Computed values

Task: estimate the r²SCAN+rVV10 result for the reaction Ru(CO)3(tmm·H)* + H2 → RuH(CO)3(tmm·H)* + H* (with that H on an atom that held the fragment) on hydroxylated monoclinic ZrO2(-111), with 4.5 bridging OH per nm², carrying the product of O-H* + Ru(tmm)(CO)3 → O-Ru(CO)3(tmm·H)* (1.33 nm² periodic slab model) (remark: not checked against measurements; the reference surface relaxed to a lower form; the surface rearranged as it relaxed).
Answer: transition-state energy (relative to the separated reactants) 1.07 eV and reaction energy (from the separated reactants to the adsorbed products) -0.57 eV

Q: What does LAK on r²SCAN geometries give for an In atom (neighbours O at 2.09, 2.10, 2.14, 2.21 and 2.22 Å; nearest metal Ga at 2.99 Å; 3.76 Å from the defect) at an O vacancy holding one H (charge 0; as H on metal; the missing O was bonded to 1 In, 1 Ga and 1 Zn; nearest metals In at 1.7 Å, Zn at 2.2 Å, Zn at 3.2 Å, In at 3.4 Å and Ga at 3.4 Å) in low-density non-crystalline InGaZnO4 (mass density 4.75 g/cm³) (remark: a learned potential made the glass; this form is never the stable one in HSE06)?
A: The net s spin on the atom (in its PAW sphere) is 0.004 electrons, the net p spin on the atom (in its PAW sphere) is 0.002 electrons and the net d spin on the atom (in its PAW sphere) is 0.000 electrons.

Q: What does RPBE//r²SCAN+rVV10 give for the removal of one surface atom as SiH4(g) on rearranged form of bare C54-TiSi2(001), after adsorbing 15.3 H per nm² (in-plane supercell area: 1.57 nm2) (remark: not checked against measurements; a rebuilt layer, which a real surface needn't reach; an upper bound)?
A: The removal energy (at the easiest site found, with any ligands taken from the surface) is 0.44 eV.

Q: What does PBEsol on rescaled r²SCAN geometries give for an extra O atom in amorphous WN (in one cell, at the highest saddle of the easiest endless path, with nearby atoms W 2.02, W 2.10, W 2.16, W 2.28 Å away, without zero-point energy) (remark: not checked against measurements; one hop may have a higher saddle; an unconverged hop may be higher; for H in metallic glasses such barriers are mostly above the measured ones; a learned potential made the glass)?
A: The activation energy of permeation (per atom, from triplet O2 gas) is -0.21 eV and the activation energy of diffusion is 1.83 eV.

Q: What does PBE0-D3(BJ)/SMD//B3LYP-D4 give for the scission of the Si-N bond of Si(NH2)F2-NH2 (a Si3N4 model cluster) by OH⁻ in aqueous solution (3 extra explicit H2O, [etchant] = 1 M, associative pathway) (remark: this method missed its lab check; ωB97M-V's Si-N barriers are far below those from measured etch rates)?
A: The Gibbs energy barrier at 25 °C (largest rise from the reactants or any minimum reached first) is 43.9 kJ/mol and the log10 of the Eyring rate per bond in s⁻¹ (25 °C, 1 mol/L of etchant) is 5.1.

Q: What does scalar-relativistic r²SCAN give for an isolated pair of neutral Ca and Sr atoms (lowest electronic state found, spin-unrestricted)?
A: The net number of unpaired spins (0.6 Å apart) is 0.00, the net number of unpaired spins (0.7 Å apart) is 2, the net number of unpaired spins (0.8 Å apart) is 2, the net number of unpaired spins (0.9 Å apart) is 4, the net number of unpaired spins (1 Å apart) is 4 and the net number of unpaired spins (1.1 Å apart) is 4.

Task: estimate the r²SCAN with a full core hole result for an O atom (neighbours Ga at 1.82 Å (which has 4 O), Ga at 1.83 Å (4 O), Zn at 2.06 Å (4 O); 3.9 Å from the defect) at an O vacancy (charge 0; the missing O was bonded to 1 In, 1 Ga and 1 Zn; nearest metals Zn at 1.7 Å, In at 2.0 Å, Ga at 2.6 Å, Zn at 3.2 Å and Ga at 3.6 Å) in amorphous In-Ga-Zn oxide (In:Ga:Zn = 1:3:2) (1 eV broadening, energy scale calibrated to ZnO's measured peak) (remark: such values missed their lab check; a learned potential made the glass).
Answer: onset of the O K-edge absorption (where the cross-section reaches 0.25 Mb) 532.64 eV, centroid of the O K-edge absorption (over 528 to 548 eV) 538.67 eV, peak energy of the O K-edge absorption (1st of 3 peaks) 534.6 eV, peak energy of the O K-edge absorption (2nd of 3 peaks) 537.0 eV and peak energy of the O K-edge absorption (3rd of 3 peaks) 541.0 eV

Task: estimate the r²SCAN with semicore states result for an In atom (bonded to 5 O at 2.08 to 2.25 Å) in amorphous oxide with a metal composition of In:Ga:Zn = 10:1:1 (melt-quench model no. 1, without defects) (remark: such values missed their lab check, which had only other elements; a learned potential made the glass).
Answer: quadrupole coupling C_Q of ¹¹⁵In 253 MHz

Task: estimate the r²SCAN+rVV10 result for (0001)-oriented α-quartz SiO2 with 2 F in place of each of 0.7 O atoms per nm² of its originally bare, siloxane-bridged surface (in-plane supercell area: 1.44 nm2).
Answer: shift of the vacuum level from the unmodified surface (against the potential deep in the slab) 0.06 eV

Q: What does DFT (PBEsol) give for titanium at the Σ7 twist grain boundary on the (0001) plane of hcp ruthenium (with 0.75 solute atoms per square nanometre) (remark: the same calculation in r2SCAN missed its lab check)?
A: The segregation energy from its most stable site in bulk Ru (negative if bound) (most stable site) is -0.38 eV.

Task: estimate the scalar-relativistic PBE0 result for the H–Hg pair (neutral atoms, isolated) (lowest electronic state found, relative to the separated-atom limit) (remark: not checked against measurements).
Answer: interaction energy (1.3 Å apart) 1.311 eV, interaction energy (1.4 Å apart) 0.389 eV, interaction energy (1.5 Å apart) -0.129 eV and interaction energy (1.6 Å apart) -0.391 eV

Task: estimate the RPBE//rev-vdW-DF2 result for the dissociation of adsorbed SiCl into adsorbed Cl and adsorbed Si on the Si-terminated Mo3Si(110) surface.
Answer: activation barrier from the adsorbed reactant 0.39 eV